Computed values

We ran DFT (r2SCAN) on Lu5Ir3 (space group P63/mcm) and found that its Fermi speed is 3.46 10⁵ m/s.
When rhombohedral indium fluoride (space group R-3c) is calculated with hybrid DFT (HSE06), the calculated minimum direct band gap is 6.47 eV. Measurements on it find a band gap of 8.2 eV.
When orthorhombic Al2ScLuO6 (space group Pmc21) is calculated with r²SCANh, the enthalpy of formation is -3.6 eV atom⁻¹.
When tetragonal Cd2CuTlSb2S6 (space group I-42m) is calculated with DFT (r2SCAN), the calculated VBM–CBM gap is 1.4 eV.